{"compound": "PdAgSn₄", "space_group": "P4/mmm, #123", "method": "r2SCAN", "average DOS within approximately ±0.2 eV of the Fermi level [states/eV per atom]": 0.362, "polycrystalline shear modulus in the Voigt-Reuss-Hill approximation [GPa]": 12.68, "isotropic Young's modulus in the Voigt–Reuss–Hill (VRH) scheme [GPa]": 36.00, "elastic tensor component C11 [GPa]": 97.93, "elastic tensor component C12 [GPa]": 64.48, "elastic tensor component C13 [GPa]": 63.52}
{"compound": "Hf5Os4Co", "space_group": "P4/mmm", "method": "PBEsol+SOC", "average DOS within approximately ±0.2 eV of the Fermi level [states/eV per atom]": 0.390}
{"compound": "Hf₃Ta₂C₃N₂", "space_group": "I4/mmm, #139", "method": "HSE06", "average DOS within approximately ±0.2 eV of the Fermi level [states/eV per atom]": 0.265}
{"compound": "Hf2CAs", "space_group": "P63/mmc", "system": "+1% biaxial strain in the (0001) plane", "method": "PBEsol+SOC", "average DOS within approximately ±0.2 eV of the Fermi level [states/eV per atom]": 0.527, "elastic strain energy [meV/atom]": 2.372, "mean biaxial stress (tension positive) [GPa]": 2.468}
{"compound": "Ag₂Cu₂CrTe₄", "space_group": "C2/m, #12", "system": "constrained to the Na₂Cu₂CrTe₄ lattice", "method": "HSE06", "average DOS within approximately ±0.2 eV of the Fermi level [states/eV per atom]": 0.230, "spin polarization near EF [%]": 7.99, "highest spin magnetic moment among all atomic sites [μ_B]": 3.543}
{"compound": "SrNiAl₂", "space_group": "Cmcm, #63", "method": "SCAN+rVV10", "average DOS within approximately ±0.2 eV of the Fermi level [states/eV per atom]": 0.479}
{"compound": "BaTeSe₂", "space_group": "P4mm, #99", "method": "HSE06", "remark": "doubtful: the k-mesh, or the interpolation on it, may be too coarse", "average DOS within approximately ±0.2 eV of the Fermi level [states/eV per atom]": 0.081}
{"compound": "NbW", "space_group": "Amm2, #38", "system": "ε_[001] = -0.8%, uniaxial", "method": "r2SCAN", "average DOS within approximately ±0.2 eV of the Fermi level [states/eV per atom]": 0.649, "elastic strain energy [meV/atom]": 0.464, "uniaxial stress (+ tensile, − compressive) [GPa]": -1.212}
{"compound": "In₄GeS₃", "space_group": "I4/mmm, #139", "method": "MGGAC", "average DOS within approximately ±0.2 eV of the Fermi level [states/eV per atom]": 0.260}
{"compound": "Zn₆Sn", "space_group": "R-3m, #166", "method": "HSE06", "average DOS within approximately ±0.2 eV of the Fermi level [states/eV per atom]": 0.261}
{"compound": "BaLaFeNbO6", "space_group": "I-4", "method": "PBEsol", "average DOS within approximately ±0.2 eV of the Fermi level [states/eV per atom]": 0.343, "spin polarization near EF [%]": -100, "highest spin magnetic moment among all atomic sites [μ_B]": 3.583}
{"compound": "CrRuFeGa", "space_group": "F-43m, #216", "system": "constrained to the CrRuFeAl lattice", "method": "WC", "average DOS within approximately ±0.2 eV of the Fermi level [states/eV per atom]": 0.871, "average Fermi velocity [10⁵ m/s]": 1.533, "spin polarization near EF [%]": 91.15, "highest spin magnetic moment among all atomic sites [μ_B]": 1.264}
{"compound": "Hg₂BeTe₃", "space_group": "P-3m1, #164", "method": "HISS", "average DOS within approximately ±0.2 eV of the Fermi level [states/eV per atom]": 0.433}
{"compound": "Ti5Te4", "space_group": "I4/m", "system": "at 1.5 GPa", "method": "r²SCAN+rVV10", "remark": "doubtful: the average over energy may be far from the value at the Fermi level itself, and can even change the other way", "average DOS within approximately ±0.2 eV of the Fermi level [states/eV per atom]": 0.702}
{"compound": "AgTl5", "space_group": "P4/mmm", "method": "HSE06", "average DOS within approximately ±0.2 eV of the Fermi level [states/eV per atom]": 0.442}
{"compound": "ScSiGe", "space_group": "Cmcm, #63", "method": "HSE06", "remark": "doubtful", "average DOS within approximately ±0.2 eV of the Fermi level [states/eV per atom]": 0.348}
{"compound": "MnFe₅Pd₂", "space_group": "I4/mmm, #139", "method": "LAK", "average DOS within approximately ±0.2 eV of the Fermi level [states/eV per atom]": 0.689, "spin polarization near EF [%]": -65.32, "highest spin magnetic moment among all atomic sites [μ_B]": 3.747}
{"compound": "GdRhGa", "space_group": "P-62m", "method": "BEEF-vdW", "average DOS within approximately ±0.2 eV of the Fermi level [states/eV per atom]": 0.693, "spin polarization near EF [%]": -3.46, "highest spin magnetic moment among all atomic sites [μ_B]": 6.772}
{"compound": "ScPb₂VO₆", "space_group": "P4/mmm, #123", "method": "PBEsol", "average DOS within approximately ±0.2 eV of the Fermi level [states/eV per atom]": 0.074}
{"compound": "Gd₂B₃C₂", "space_group": "Cmmm, #65", "system": "ε_[001] = +1.5%, uniaxial", "method": "PBEsol", "average DOS within approximately ±0.2 eV of the Fermi level [states/eV per atom]": 0.327, "spin polarization near EF [%]": -7.00, "highest spin magnetic moment among all atomic sites [μ_B]": 6.935, "elastic strain energy [meV/atom]": 1.662, "uniaxial stress (+ tensile, − compressive) [GPa]": 3.063}
{"compound": "Au₆InSb", "space_group": "Pmm2, #25", "system": "ε_[100] = -3%, uniaxial", "method": "PBEsol", "remark": "doubtful: the k-mesh, or the interpolation on it, may be too coarse", "average DOS within approximately ±0.2 eV of the Fermi level [states/eV per atom]": 0.325}
{"compound": "Sn₂Cd₂SeTe₃", "space_group": "Cmmm, #65", "method": "PBEsol", "average DOS within approximately ±0.2 eV of the Fermi level [states/eV per atom]": 0.240}
{"compound": "NaSrSnBiO₆", "space_group": "F-43m, #216", "method": "MS0", "remark": "doubtful", "average DOS within approximately ±0.2 eV of the Fermi level [states/eV per atom]": 0.222}
{"compound": "Y3PSb2", "space_group": "P-3m1", "system": "-0.75% biaxial strain in the (0001) plane", "method": "AM05", "average DOS within approximately ±0.2 eV of the Fermi level [states/eV per atom]": 0.199, "elastic strain energy [meV/atom]": 1.071, "mean biaxial stress (tension positive) [GPa]": -0.821}